copper
functional: r2SCAN
superconducting temperature at other mu star (0.10): 0.00 K
superconducting temperature at other mu star (0.16): 0.00 K

zirconium disilicide (Pnma)
functional: r2SCAN
superconducting temperature at other mu star (0.10): 0.00 K
superconducting temperature at other mu star (0.16): 0.00 K

YNiC (P42/mmc)
functional: r2SCAN
superconducting temperature at other mu star (0.10): 0.00 K
superconducting temperature at other mu star (0.16): 0.00 K

Hf₅Te₄ (I4/m)
functional: PBEsol
superconducting temperature at other mu star (0.10): 0.41 K
superconducting temperature at other mu star (0.16): 0.00 K

CaCu₅ (P6/mmm)
functional: r2SCAN
superconducting temperature at other mu star (0.10): 0.00 K
superconducting temperature at other mu star (0.16): 0.00 K

hcp hafnium metal
functional: PBEsol with spin–orbit coupling
superconducting temperature at other mu star (0.10): 0.62 K
superconducting temperature at other mu star (0.16): 0.10 K

TiP (P63/mmc)
functional: r2SCAN
superconducting temperature at other mu star (0.10): 0.00 K
superconducting temperature at other mu star (0.16): 0.00 K

zirconium dodecaboride (Fm3̄m)
functional: r2SCAN
superconducting temperature at other mu star (0.10): 7.1 K
superconducting temperature at other mu star (0.16): 3.7 K

Sc₂RhCuGa₄ (Amm2)
functional: r2SCAN
superconducting temperature at other mu star (0.10): 0.28 K
superconducting temperature at other mu star (0.16): 0.00 K

Ir3Ge7-type trimolybdenum heptaantimonide
functional: PBEsol with spin–orbit coupling
superconducting temperature at other mu star (0.10): 9.3 K
superconducting temperature at other mu star (0.16): 5.9 K

CsCl-type ZrOs
functional: r2SCAN
superconducting temperature at other mu star (0.10): 0.00 K
superconducting temperature at other mu star (0.16): 0.00 K

Nb₅Ge₃B (P6₃/mcm)
functional: r2SCAN
superconducting temperature at other mu star (0.10): 3.8 K
superconducting temperature at other mu star (0.16): 1.4 K

ScCu₂ (I4/mmm)
functional: r2SCAN
superconducting temperature at other mu star (0.10): 0.00 K
superconducting temperature at other mu star (0.16): 0.00 K

NiCuAuZn (Pmmm)
functional: r2SCAN
superconducting temperature at other mu star (0.10): 0.00 K
superconducting temperature at other mu star (0.16): 0.00 K

Sr₃Ca₂Al₉ (R3̄m)
functional: r2SCAN
superconducting temperature at other mu star (0.10): 0.14 K
superconducting temperature at other mu star (0.16): 0.00 K

BaPtAs₂ (Cmcm)
functional: PBEsol with spin–orbit coupling
superconducting temperature at other mu star (0.10): 1.6 K
superconducting temperature at other mu star (0.16): 0.50 K